Computed values

At the DFT (PBEsol) level, the cubic CaPtGe (001) surface (space group P2₁3, No. 198) (9.6 Å thick layer) shows a calculated band gap of 0.0 eV.
At the r²SCAN+rVV10 level, orthorhombic ordered ZrS₀.₅Se₁.₅ (space group Pmn2₁, No. 31) shows a calculated band gap of 0.8 eV.